V₂Nb₃Ta₂N₇ (P3m1, no. 156), phosphorus incorporated on the nitrogen sublattice (P_{N}) (site 1 of 7), 4.76% P by hybrid DFT (HSE06) => theoretical gap between filled and empty levels 0.000 eV
Cu₂CaO₄ (Pmna, no. 53), mercury incorporated on the copper sublattice (Hg_{Cu}), 1 in 8 by DFT (r2SCAN) => theoretical gap between filled and empty levels 0.477 eV